Task: estimate the r2SCAN result for calcium metatantalate (Fm-3m).
Answer: energy of formation -3.17 eV/atom

Task: estimate the r2SCAN+U+rVV10 result for CdMnBr4 (R-3m).
Answer: mean Bader basin volume (Cd) 16.6 Å³, mean Bader basin volume (Mn) 12.4 Å³ and mean Bader basin volume (Br) 34.4 Å³

Q: What does r2SCAN+U give for SrNiPuO6 (C2/c)?
A: The quadrupole coupling size (Ni) is 13.8 MHz and the highest NQR line (Ni) is 6.95 MHz.

Task: estimate the r2SCAN + spin-orbit coupling result for FePt6Cu2 (P42/mnm).
Answer: magnetic anisotropy constant -1.20 MJ/m³, magnetic anisotropy energy -0.96 meV per magnetic atom and spin magnetisation 0.43 T